Calculated properties

According to one-shot HSE06 on r²SCAN+rVV10 orbitals and geometries, an unsupported 8-cation-layer HfO2 (101) slab cleaved from the monoclinic P21/c phase (41 Å² surface cell, 2 H2O added to each of the top and bottom faces) (remark: not checked against measurements; sensitive to the arrangement of H; the k-mesh can miss a band edge) has an E_vac − E_VBM averaged over both surfaces of 7.88 eV, an electron affinity E_vac − EC (avg. of both sides) of 1.77 eV and a computed energy band gap (counting any surface states) of 6.11 eV.
At the r²SCAN+rVV10 level, a free-standing (101) film of 8 cation layers cut from polar orthorhombic (Pca21) Hf0.5Zr0.5O2 (polar axis c, Hf and Zr in alternate planes, with 2 × (OH⁻ added on the positive face and H⁺ added on the negative face) per 37 Å² cell) (remark: the same calculation in HSE06 missed its lab check; it may have no barrier to the lower form; sensitive to the arrangement of H; only metastable; the k-mesh can miss a band edge) shows an ionization energy from the bulk VBM at the positive polar surface of 5.86 eV and an ionization energy from the bulk VBM at the negative polar surface of 5.30 eV.
According to one-shot HSE06 on r²SCAN+rVV10 orbitals and geometries, a free-standing ZrO2 slab (parent phase: polar orthorhombic Pca21, orientation: (101), cation layers: 8) (c is the polar axis, positive surface N-doped and negative surface F-doped, each on 1 of its O sites per 37 Å² cell) (remark: not checked against measurements; the k-mesh can miss a band edge) has an ionization potential E_vac − E_VBM at the positively polarized surface of 6.62 eV, an IP on the negative side of the polarization of 7.54 eV, an electron affinity of the positive polar surface of 1.89 eV, an electron affinity χ of the negatively poled surface of 2.82 eV and a computed energy band gap (counting any surface states) of 4.72 eV.